- Sr3Ir4Zn2 in C2/m: r2SCAN average QTAIM charge of Sr 1.35 e, average QTAIM charge of Ir -1.08 e, average QTAIM charge of Zn 0.14 e